{"formula": "the aqueous equilibrium [Ca(C6H4O2)(H2O)6] ⇌ [Ca(C6H4O2)(OH)(H2O)5]⁻ + H⁺", "case": "ligand, in any protonation state: catecholate", "xc": "r2SCAN-D4/SMD//B3LYP-D4 with no outer waters and a literature proton hydration energy", "remark": "the same calculation in ωB97M-V/SMD missed its lab check; the method's mean absolute error on like measurements is 4.0 log units", "pK_a at 25 °C": 16.2}
{"formula": "Si dangling bond with two Si and one O back bonds near the interface of Si(001) with an Al₂O₃/SiO₂ stack", "case": "0.5 Å into the Si from interface 1, the upper (001) face of Si against SiO2, total charge 0, reaction: Si• + H2 → Si-H + H", "xc": "r2SCAN", "remark": "one path at one site in one model; the released atom ends up bonded, not free; the same calculation in HSE06 missed its lab check", "formation energy of the initial state from the neutral dangling bond and gas-phase H₂ [eV]": 0.19, "energy at the top of the minimum-energy path relative to the unreacted neutral dangling bond and isolated H₂ [eV]": 1.02, "EFS − E(DB⁰) − E(H₂, gas) [eV]": 0.25}